crystal	symmetry	case	method	remark	result
Al4CuCo2Ru	I4/mmm	(100) facet, 3.9 Å film	DFT (r2SCAN)	-	total magnetic moment per atom 0.4 μB/atom
ScZn3InO6	R3m	Cd substituting for In, 1 in 4	DFT (PBEsol)	doubtful: the moment doesn't fit the electron count, so bands are partly filled on this k-mesh	total spin moment per cell 0.872 μ_B; highest spin moment of any atom 0.116 μ_B
K3Na2I5	Immm	S substituting for I (next to 4 K and 2 Na), 1 in 15	hybrid DFT (HSE06)	-	length of lattice vector a 4.779 Å; lattice parameter b 6.933 Å; lattice constant c 24.37 Å; average nearest-neighbor distance at the 6-coordinate dopant site 3.299 Å; change in average atomic volume -1.538 %
ScAsTe	P4/nmm	(100) facet, 7.8 Å film	DFT-LDA	-	average DOS within approximately ±0.2 eV of the Fermi level 0.147 states/eV per atom
TiNiCu2	P21/m	(010) surface, 5.6 Å film	DFT (r2SCAN)	-	calculated energy gap 0.0 eV
AuCuBaP4	Fdd2	-	DFT (r2SCAN)	-	calculated density 5.593 g/cm³; average distance from each atom to its closest neighbor 2.379 Å; length of lattice vector a 6.372 Å; lattice parameter b 8.768 Å; lattice constant c 22.18 Å; average nearest-neighbor distance around Au (CN = 2) 2.358 Å
Al3Ga5As2Sb6	Pm	C substituting for As (next to 2 Al and 2 Ga), 1 in 4	hybrid DFT (HSE06)	-	calculated gap between the highest occupied and lowest unoccupied levels 0.000 eV
SnIr2LaSb	P4/nmm	(100) facet, 6.6 Å film	DFT (PBEsol)	-	average DOS within approximately ±0.2 eV of the Fermi level 0.720 states/eV per atom
Pd6CuGa5	P2/m	(001) surface, 18.4 Å film	DFT (r2SCAN)	-	average DOS within approximately ±0.2 eV of the Fermi level 0.348 states/eV per atom
LiHAlPO5	P-1	Ge substituting for P, 1 in 4	r²SCAN+D3(BJ)	-	energy of substitution 5.7 eV
NiV2Si2	C2/m	Fe substituting for Ni, 1 in 6	HISS	doubtful: the cell isn't fully relaxed	average DOS within approximately ±0.4 eV of the Fermi level 0.340 states/eV per atom
Cs2N3Br	P4/mbm	neutral N vacancy (2-fold site), 24-atom cell	DFT (PBEsol)	-	total spin moment per cell 1 μ_B; highest spin moment of any atom 0.159 μ_B